1. Ir2VIn (space group P4/mmm): r2SCAN net magnetic moment μ 0.00 μB per atom
2. MgCuAl (space group Imma): r2SCAN shear modulus 62.5 GPa, Young's modulus 153 GPa, negative ratio of transverse to axial strain 0.22, mass density 4.09 g/cm3, bulk modulus B 91.5 GPa, universal elastic anisotropy index 0.25
3. CaRh2Cu4 (space group I4/mmm): r2SCAN volume per atom 14.6 Å^3/atom
4. C6H18MnN4Se3Sn (space group P-1): r2SCAN+rVV10 Sn 5s electron count per atom (filled states) 1.3, mean energy of the filled tin 5s states measured from the valence band edge -8.31 eV, Sn 5p electron count per atom (filled states) 1.6, mean energy of the filled tin 5p states measured from the valence band edge -3.38 eV, C 2p electron count per atom (filled states) 2.8, mean energy of the filled carbon 2p states measured from the valence band edge -6.63 eV
5. Sr2CaSbN (space group P4/mmm): r2SCAN+rVV10 VB1–VB2 splitting 0.00 eV
6. YbPdIn2 (space group Cmcm): r2SCAN elastic stiffness C44 33.5 GPa, elastic stiffness C55 56.9 GPa, elastic stiffness C66 23.9 GPa
7. Ni3Al2Si (space group Cmmm): r2SCAN absorption cross section per unit volume of a small sphere in water from 400 to 700 nm 16 μm²/μm³, absorption cross section per unit volume of a small sphere in water from 700 to 1350 nm 6.4 μm²/μm³
8. C15H10BrClO2S (space group P-1): r2SCAN+rVV10 hole effective mass at 6° from the a axis 8.9 mₑ, hole mass 7° off the (010) normal 18 mₑ